4H-SiC (space group P6₃mc), Mg_Si–Al_Si center, 4H polytype, charge -1, spin 1, on the hexagonal site of Si and the quasi-cubic site of Si, about Cs symmetry / PBEsol on HSE06 geometries (remark: such values missed their lab check; not corrected for spin contamination) / spin-spin contribution to the zero-field splitting D: 1410 MHz / spin-spin ZFS parameter abs(ESS): 248 MHz